Simulation summary

| Crystal | Space group | Method | Result |
|---|---|---|---|
| K2Zr(PO4)2 | P-3, trigonal | r2SCAN shifted to the HSE06 gap | static refractive index n(0) 1.59; electronic part of the relative permittivity (ε_el) 2.52; refractive index at 589 nm 1.60; long-wavelength birefringence 0.001; birefringence at 589 nm 0.001; Abbe number (ν_d) 54 |
| Na3HoCl6 | P21/c, monoclinic | r2SCAN+rVV10 | elastic tensor component C46 -0.1 GPa |
| Mg3Rh4Ge | P4/mmm, tetragonal | r2SCAN | formation enthalpy -0.63 eV per atom |
| Mg2Au5Ga | Pbam, orthorhombic | r2SCAN | Bader volume averaged over Mg sites 5.6 Å3; Bader volume averaged over Au sites 22.6 Å3; Bader volume averaged over Ga sites 12.9 Å3 |
| AlVAsO6 | P42nm | r2SCAN+U | elastic tensor component C11 353 GPa; elastic tensor component C12 191 GPa; elastic tensor component C13 165 GPa; elastic tensor component C33 534 GPa; elastic tensor component C44 168 GPa; elastic tensor component C66 254 GPa |
| TiVMn2As4 | P2/m, monoclinic | r2SCAN | avg. Bader charge (Ti) 1.46 e; avg. Bader charge (V) 1.18 e; avg. Bader charge (Mn) 0.88 e; avg. Bader charge (As) -1.10 e |
| La6ScMg | P4/mmm, tetragonal | r2SCAN | formation enthalpy 0.00 eV per atom |
| PrNiP | P63/mmc, hexagonal | r2SCAN | V_zz(Ni) 6.27 ×10²¹ V/m²; quadrupole asymmetry parameter for nickel 0.00; abs(C_Q) for Ni 24.6 MHz; position of the highest-frequency peak in the nickel NQR spectrum 12.3 MHz; V_zz(P) -1.01 ×10²¹ V/m²; quadrupole asymmetry parameter for phosphorus 0.00 |
| C16H13ClO2S | P-1, triclinic | r2SCAN+rVV10 shifted to the HSE06 gap | n(589 nm) at 17° from the b axis 1.62; 589 nm refractive index along an indicatrix axis inclined at 32° to a 1.97; n(589 nm) at 24° from c 2.36 |
| CsAuS3 | C2/c | r2SCAN+rVV10 | calculated minimum direct band gap 2.30 eV; calculated SOC-corrected band gap 2.18 eV |
| Sr2MgAg4Zn3 | P-4m2, tetragonal | r2SCAN | ρλ product along the least favorable axis 17.1 ×10⁻¹⁶ Ω m² |
| Ca10Sb4O3 | I4/mmm, tetragonal | r2SCAN | calculated SOC-corrected band gap 0.00 eV |